Computed values

With Stillinger-Weber (force field), we obtain for CdZnS2 in Cm an average volume per atom of 22.1 Å^3/atom.
Calculations on the point defect B$_{i}^{0}$ in Ba$_2$Cu$_4$SnSb$_3$ in P-4m2 (30-atom host supercell, chemical potentials taken from the elemental phases) with PBEsol yield an E$_{form}$ of 2.32 eV.
Calculations on the (0 0 1) surface of Zn$_2$WO$_4$ in C2/c (8.7 Å slab) with WC (remark: doubtful: the cells may differ in a second way, such as a distortion that only some of them made, so their differences needn't come from the stated change) yield a calculated smallest direct gap of 1.777 eV.
With r2SCAN, we obtain for MgOsO$_4$ in Cmmm a lattice parameter a of 6.385 Å, a length of lattice vector b of 6.496 Å, a c-axis lattice parameter of 3.132 Å, a ρ$_{calc}$ of 7.120 g/cm3, an average nearest-neighbour interatomic distance of 1.896 Å and a shortest nearest-neighbor distance of 1.792 Å.
With r2SCAN, we obtain for the (1 1 0) surface of CuZnAs in F-43m (6.1 Å slab) a vacuum work function of 4.74 eV.
With HSE06, we obtain for the (0 1 0) surface of wolframite-type gallium orthoniobate (11.1 Å slab) a calculated E$_g$ of 4.36 eV.
With BLYP, we obtain for Pb substituting for Sb in RhSbSe in P213 (1 in 16) (remark: doubtful: it includes the strain energy of another functional's geometry) a substitution energy of 0.92 eV.
With optB88-vdW, we obtain for the (010) surface of CoNi5 in Cmmm (10.4 Å film) a vacuum work function of 4.58 eV.
With r2SCAN, we obtain for ZnInNO in Pmc2$_1$ an average volume per atom of 13.7 Å^3/atom.
With PBEsol+SOC, we obtain for the (1 0 0) surface of BaMnAs$_2$O$_8$ in C2/m (4.0 Å slab) (remark: not the ground state) a net magnetic moment μ of 0.08 μB per atom.
Calculations on a neutral Se-on-Te antisite (site 2 of 3) in Pb4SeTe3 in Pm (32-atom cell, from the pure elements) with PET-MAD-S 1.6 (machine-learned potential) yield an E$_{form}$ of -0.24 eV.
With HSE06, we obtain for the (11-20) surface of HCoOCl in P6$_3$mc (4.9 Å slab) a net magnetic moment μ of 0.75 μB per atom.
Calculations on the point defect Y$_{Ta}$ (site 3 of 3) in 4Ha-tantalum(IV) selenide (25% Y substitution) with WC yield an electronic density of states near the Fermi level (within about 0.4 eV) of 0.728 states/eV per atom.
With r2SCAN, we obtain for SrAu$_2$Ga$_2$Sn in P-3m1 an electronic density of states near the Fermi level (within about 0.2 eV) of 0.341 states/eV per atom.
With r²SCAN+rVV10, we obtain for Cr$_{31}$Sb in I-4m2 an electronic density of states near the Fermi level (within about 0.4 eV) of 0.773 states/eV per atom.
Calculations on the point defect P$_{S}$ (next to 1 Pd and 2 Sn) in PdSnS$_4$ in C2/m (1 out of 36) with sX-LDA (remark: doubtful) yield a net magnetic moment of the simulation cell (spin only) of 1 Bohr magnetons.
Calculations on Fe substituting for Ni (12-fold site) in TiNi5Si in P4/mmm (1 in 20) with r2SCAN yield an electronic density of states near the Fermi level (within about 0.4 eV) of 0.433 states/eV per atom.
Calculations on Co3Cu2 in R-3m with PBEsol yield an electronic density of states near the Fermi level (within about 0.2 eV) of 0.813 states/eV per atom, a spin polarization ratio near the Fermi energy of -58.58 %, a G$_H$ of 95.00 GPa, a VRH Young's modulus of 246.9 GPa, an elastic stiffness constant C$_{11}$ of 379.9 GPa and an elastic stiffness constant C$_{12}$ of 146.3 GPa.
With r2SCAN, we obtain for the point defect V$_{In}^{0}$ (site 2 of 3) in In$_5$Sn$_3$ in P4/mmm (supercell size: 32 atoms) (remark: doubtful) an electronic density of states near the Fermi level (within about 0.4 eV) of 0.451 states/eV per atom.
Calculations on Ba$_4$In$_2$Te$_5$Se$_3$ in P1 with PBEsol yield a formation enthalpy of -1.18 eV/atom.
With EAM (force field), we obtain for MgPdAu$_6$ in I4/mmm a frequency of the lowest Γ-point optical mode (negative values denote imaginary frequencies) of 56.81 cm-1.
With BEEF-vdW, we obtain for Y$_2$Sc$_3$ in I4/mmm an electronic density of states near the Fermi level (within about 0.2 eV) of 1.790 states/eV per atom.
With HSE06, we obtain for the point defect Bi$_{Ca}$ in cubic pyrochlore calcium pyrotantalate (1 out of 8) (remark: doubtful) a net magnetic moment of the simulation cell (spin only) of 0.500 Bohr magnetons and a highest spin moment of any atom of 0.078 Bohr magnetons.
With SCAN, we obtain for a neutral Sb vacancy in Al5PSb4 in I-4 (40-atom cell, from the pure elements) (remark: doubtful: it includes the strain energy of another functional's geometry) an E$_{form}$ of 3.68 eV.